DFT results

Th2PuAl2 in No. 127 | GGA-PBE | volume per atom 27.1 A^3/atom